Computed values

Q: What does r²SCAN give for the fluorine-fluorine pair (F_N–F_i) in hexagonal GaN (charge state +1) (remark: such values missed their lab check, which had only other elements)?
A: The Ga 2p EB(defective) − EB(pristine) in the initial-state picture for an atom 3.8 Å from the defect centre is 0.32 eV.

Task: estimate the r²SCAN result for an interstitial carbon atom (C_i) in β-Ga2O3 in C2/m (charge state +2) (remark: such values missed their lab check, which had only other elements).
Answer: Ga 2p EB(defective) − EB(pristine) in the initial-state picture for an atom 3.8 Å from the defect centre 1.10 eV

Q: What does r²SCAN give for the carbon-vacancy pair (C_As–V_As) in zinc-blende GaAs (charge state 0) (remark: such values missed their lab check, which had only other elements; one k-point can split like atoms by about 0.3 eV)?
A: The initial-state Ga 2p core-level shift (CLS, binding-energy scale) from pristine bulk for one atom in the shell 3.9 Å from the defect center, higher in value of the shell's 2 site classes is 0.42 eV, the Ga 2p EB(defective) − EB(pristine) in the initial-state picture for an atom 5.9 Å from the defect centre is -0.18 eV and the Ga 2p EB(defective) − EB(pristine) in the initial-state picture for an atom 6.6 Å from the defect centre is -0.17 eV.